{"compound": "tetragonal Al₂PSb", "space_group": "P-4m2", "system": "-1% biaxial strain in the (110) plane", "method": "B3LYP", "calculated E_gap [eV]": 1.86}
{"compound": "triclinic Cd₄Zn₂Se₂Te₃S", "space_group": "P1", "system": "-1% biaxial strain in the (100) plane", "method": "hybrid DFT (HSE06)", "calculated E_gap [eV]": 1.61}